| compound | space group | system | theory | remark | result |
|---|---|---|---|---|---|
| N occupying the oxygen site in amorphous 2:2:1 In-Ga-Zn oxide | - | O position with first-shell Ga at 1.83, 1.99 Å and In at 2.14 Å in the undefected host, EF at the CB minimum, (1/2)N₂ and (1/2)O₂ as energy references | r2SCAN | a learned potential made the glass; not checked against measurements, and a related check on crystals missed; one site in one model | defect formation energy E^f[X^q] for q = +1 5.60 eV; defect formation energy E^f[X^q] for q = -1 4.18 eV |
| germanium-substituted P21/c ZrO₂ (12.5% of cation sites) with the dopants filling adjacent cation planes in turn, the planes stacked along the polar phase's b axis | - | fully relaxed Zr₂₈Ge₄O₆₄ supercell | PBEsol | not checked against measurements | one third of the trace of the optical dielectric tensor 5.21 |
| ZnInGaO₄ | R3m, rhombohedral | Sb_Zn, ordered cell, q = +3, no phonon-electron scattering, n_def = 1e20 cm⁻³, isotropic average | PBEsol (partly with r2SCAN force constants) + T-matrix and Boltzmann transport | the same calculation in r2SCAN missed its lab check on dopants that give free carriers; the defect's scattering is probably a little low; the real, disordered material conducts heat much less well | lattice thermal conductivity κL at room temperature for a boundary mean free path of 20 nm 4.37 W/m-K; lattice thermal conductivity κL at room temperature for a boundary mean free path of 100 nm 7.08 W/m-K; lattice thermal conductivity κL at room temperature for a boundary mean free path of 1000 nm 11.7 W/m-K |
| gaseous [InH3]2 | - | name: indium trihydride dimer | ωB97M-V without VV10//ωB97X-D3(BJ) | not checked against measurements | orientationally averaged static electronic polarizability 12.1 Å3 |
| SiBCN (amorphous, 8 at% H, model formula Si₂₈B₂₄N₅₄C₈H₁₀) | - | one H2 molecule | PBE0-D3(BJ) on r2SCAN+rVV10 geometries | not checked against measurements; the glass is a bond-switching model; for the intact gas, which may also react with the glass | incorporation energy at the lowest-energy site (relative to the isolated gas species, negative if bound, median of 5 supercells) -0.20 eV |
| an O vacancy near the interface of SiO2 on the polar faces of 4H-SiC | - | 0.7 Å into the amorphous SiO2 from interface 2, the C face, (000-1), of 4H-SiC against SiO2, at a site bonded to 1 C + 1 Si | r2SCAN | one site in one model; the defect moves or rebonds away from this site; the same calculation in HSE06 missed its lab check | Hubbard U of the defect level, U_eff, with q = -1 as the middle charge state -0.59 eV |
| W2CoB2 | Immm | (001) top surface, current along [100], single crystal with fully diffuse surfaces | r2SCAN + a Boltzmann size-effect model | not checked against measurements; its bulk resistivity comes from a calculation that missed its lab check | square-wire resistivity at 295 K and 5 nm linewidth 38.4 μΩ cm; square-wire resistivity at 295 K and 10 nm linewidth 27.9 μΩ cm; square-wire resistivity at 295 K and 20 nm linewidth 22.7 μΩ cm |
| shandite-type Ni₃Sn₂S₂ | R3̄m, rhombohedral | r2SCAN-relaxed structure | PBEsol + Boltzmann transport with a constant mean free path | not checked against measurements | orbital MR (B ⊥ I, Bλ = 100 T nm, three-axis average) 2.5 %; orbital MR (B ⊥ I, Bλ = 1000 T nm, three-axis average) 59 %; three-axis-averaged longitudinal orbital magnetoresistance at Bλ = 100 T·nm 1.9 %; three-axis-averaged longitudinal orbital magnetoresistance at Bλ = 1000 T·nm 27 % |
| B-doped rutile TiO₂ with 2 B replacing Ti and 1 O vacancy per 8 formula units | - | lowest in energy of the configurations sampled, zero-stress P1 structure, undistorted rutile axes a ≤ b, monodomain at 0 K with strain held fixed | LDA | the same calculation in r2SCAN+rVV10 missed its lab check; the rutile cell is probably only metastable; the cell is polar, so this may be a frozen ferroelectric's response; undoped rutile TiO2 comes out much too soft | average total (electronic + ionic) dielectric constant 33.1; static relative permittivity along the a axis 30.1; εb(0) 29.8; static relative permittivity along the c axis 39.5 |
| GaAs(110), with one OH on each top Ga and one H on each top As | - | etch step *Ga + *AsH2 + HCl(g) → *Ga-Cl + AsH3(g) (HCl turning AsH2 into AsH3; once the site has reacted with 1 HCl), 1.35 nm^2 surface supercell | rev-vdW-DF2//r2SCAN+rVV10 | not checked against measurements; a barrierless path may exist; a higher saddle may lie on the way; a lower path may exist; a surface atom is also pulled from its site; the saddle covers only a later part of the step; the surface is metastable, as it has a lower form | energy of the transition state relative to the isolated reactants 0.13 eV |
| gaseous GeMe2(NH2)2 | - | name: diaminodimethylgermane | ωB97M-V//ωB97X-D3(BJ) | not checked against measurements | vertical IP 8.92 eV; IP_ad 8.23 eV |
| Ru(0001) (clean surface) | - | reaction RuO4 → RuO3* + O* at a full inhibitor layer of trimethylamine (bound by NMe3 → C3H8N* + ½ H2; 3.2 per nm²), simulation cell cross-section 1.57 nm² | optB88-vdW//r2SCAN+rVV10 | not checked against measurements | final-state energy with products adsorbed, relative to reactants at infinite separation -4.26 eV |
| bimolecular gas-phase abstraction step SiH₃ + HfF₄ → SiH₃F + HfF₃ | - | - | transition-state theory with Eckart tunneling on PBE0-D3(BJ)//ωB97X-D3(BJ) | not checked against measurements; strong spin-orbit coupling is left out | log10 of the high-pressure-limit rate constant (cm³ molecule⁻¹ s⁻¹) at 100 °C -17.9; log10 of the high-pressure-limit rate constant (cm³ molecule⁻¹ s⁻¹) at 200 °C -16.8; log10 of the high-pressure-limit rate constant (cm³ molecule⁻¹ s⁻¹) at 300 °C -16.1; log10 of the high-pressure-limit rate constant (cm³ molecule⁻¹ s⁻¹) at 400 °C -15.5 |
| OH/H-terminated Si(100)-(2×1) (one of each per dimer, all OH on the same side of the dimer row) | - | C atom (bonded to 2 H, C and Ga; one of 3 alike) of intact adsorbed GaEt3, areal coverage of 0.85 per square nanometer | PBEsol ΔSCF on r2SCAN+rVV10 geometries | its lab check passed, but had no case like this | C 1s binding energy (referenced to the vacuum level of the adsorbate-free surface, calibrated to one measured line) 287.65 eV |
| gaseous Rh(hfac)(CO)2 | - | name: dicarbonyl(hexafluoroacetylacetonato)rhodium | binary-encounter-Bethe (BEB) theory on Hartree-Fock orbitals with an ωB97M-V threshold | not checked against measurements; Hartree-Fock's electronic state may differ from DFT's | total electron-impact ionization cross section at 70 eV 22.8 Å²; total electron-impact ionization cross section at 100 eV 24.3 Å²; total electron-impact ionization cross section at 200 eV 21.9 Å²; total electron-impact ionization cross section at 500 eV 14.2 Å²; total electron-impact ionization cross section at 1000 eV 9.01 Å² |
| O-terminated TiN(111) (1 ML of O on the sites of the next N layer, with H on one third of the O atoms) | - | Hf atom (bonded to 4 F, and to O of the surface) of intact adsorbed HfF4, areal coverage of 1.08 per square nanometer | r2SCAN on r2SCAN+rVV10 geometries | an idealized termination | ground-state QTAIM charge of Hf 2.75 e; Bader charge on Hf in the core-hole state, including the charge of the hole 2.72 e; ΔN_Bader of the adsorbate (core-hole state minus ground state, overestimates charge transfer) 0.80 |
| amorphous SiO2 with 4.1 OH per nm² | - | MoO2Cl2 adsorbed on a full inhibitor layer of trimethoxy(phenyl)silane (bound by SiPh(OMe)3 + H* → SiC8H11O2* + CH4O; 2.1 per nm²), 1.45 nm² cell, gas at 10 Pa | transition-state theory on r2SCAN+rVV10 | not checked against measurements; one patch of a glass that a learned potential made; the slab has a lower form; with estimated vibrations | log₁₀ of the equilibrium fractional surface coverage of the undissociated molecule at 400 °C, reactions excluded -8.4 |
| unsupported 8-cation-layer ZrO₂ (1̄01) slab cleaved from the monoclinic P21/c phase | - | after adsorption of 3 NH₃ per 35 Å² on each of the two surfaces | r2SCAN+rVV10 | not checked against measurements; some molecules are loosely bound and turn easily; sensitive to the arrangement of H | out-of-plane distance between metal-ion layers 1 and 2, numbered from the termination with the higher vacuum level 1.896 Å; out-of-plane distance between metal-ion layers 2 and 3, numbered from the termination with the higher vacuum level 2.037 Å; out-of-plane distance between metal-ion layers 3 and 4, numbered from the termination with the higher vacuum level 1.996 Å; out-of-plane distance between metal-ion layers 4 and 5, numbered from the termination with the higher vacuum level 1.987 Å; out-of-plane distance between metal-ion layers 5 and 6, numbered from the termination with the higher vacuum level 1.998 Å; out-of-plane distance between metal-ion layers 6 and 7, numbered from the termination with the higher vacuum level 2.012 Å |
| Ge(001)-(2×1) with all other surface sites capped by H | - | reaction SiHCl3(g) → SiCl3* + H* (dissociative adsorption) at the two atoms of one dimer (bare Ge and bare Ge), periodic surface cell, 2.56 nm² | RPBE//r2SCAN+rVV10 | r2SCAN+rVV10 missed its lab check on barriers | surface reaction barrier from the adsorbed reactant, E_act 0.62 eV; apparent activation energy (TS relative to the separated reactants) 0.88 eV; energy barrier of the reverse step 1.69 eV; overall barrier height, largest energy difference between any state and a later, higher one 0.88 eV |
| beta-Ga2O3 | C2/m | interstitial N, with the pure elements as reservoirs | r2SCAN with HSE06 band edges | a lower state may be missing; not checked against measurements | defect formation energy at mid-gap 4.55 eV; most stable charge state with the Fermi level at midgap 1 e |
| gas-phase abstraction reaction of H atoms with PtCl₂(CO)₂ to give PtCl(CO)₂ and HCl | - | - | ωB97M-V//ωB97X-D3(BJ) | this method missed its lab check on transition metals' reaction enthalpies; strong spin-orbit coupling is left out | 298 K reaction enthalpy -111.4 kJ mol⁻¹; reaction Gibbs energy ΔrG at 100 °C and 1 bar -135.1 kJ mol⁻¹; reaction Gibbs energy ΔrG at 200 °C and 1 bar -141.1 kJ mol⁻¹; reaction Gibbs energy ΔrG at 300 °C and 1 bar -146.8 kJ mol⁻¹; reaction Gibbs energy ΔrG at 400 °C and 1 bar -152.2 kJ mol⁻¹ |
| amorphous Ga-Zn oxide (Ga:Zn = 5:1) | - | O atom (neighbours Ga at 1.83 Å (which has 5 O), Ga at 1.90 Å (4 O), Zn at 1.99 Å (4 O); 1.79 Å from the defect) at an O vacancy holding one H (charge -1; as H on metal; the missing O was bonded to 2 Ga and 2 Zn; nearest metals Ga at 1.4 Å, Ga at 1.7 Å, Ga at 2.1 Å, Ga at 3.0 Å and Ga at 3.6 Å) | r2SCAN | such values missed their lab check; a learned potential made the glass; metals trap two of the electrons, and in HSE06 such forms are almost never as stable as charge +1 | oxygen-17 quadrupolar coupling C_Q 4.79 MHz; asymmetry parameter η of the electric field gradient tensor 0.34 |
| the reaction CH3OH* → CH2OH* + H* on Si-terminated hexagonal MoSi2(10-11) | - | - | harmonic transition-state theory on optB88-vdW//rev-vdW-DF2 | the same calculation in rev-vdW-DF2 missed its lab check on barriers; the surface itself rearranges | log10 of the reverse rate constant in s⁻¹ at 300 °C, per site at unit coverages -1.4 |
| SiH3(NMe2) adsorbed on fluorinated rutile TiO2(110), with 5.2 terminal F and 5.2 bridging F per nm² | - | molecular adsorption, coverage 0.87 nm⁻² | r2SCAN+rVV10 | not checked against measurements; the gap nearly closes, so it's sensitive to the cell and method; depends on the slab's thickness; the surface is metastable, as it has a lower form; at best metastable, as a reacted form is lower in r2SCAN+rVV10 | adsorption energy, defined as E(adsorbate/surface) − E(surface) − E(free adsorbate) -0.72 eV |